DFT results

Compound & Case & Theory & Remark & Isotropic ⁶⁹Ga hyperfine coupling a [MHz] & Axial ⁶⁹Ga hyperfine coupling b (A∥ = a + 2b) [MHz] \\
\hline
wurtzite gallium nitride & $\mathrm{Fe_{Ga}}$-$\mathrm{In_{Ga}}$, charge +1, spin 2, about Cs symmetry, nucleus: Ga with 4 N at 1.93 to 1.99 Å, 3.24 Å from the atom with the most spin, mean of 2 alike & r2SCAN on HSE06 geometries & the isotropic part lacks core polarization; in a test radical the isotropic part was over 25% off the all-electron value & 12.5 & 1.05 \\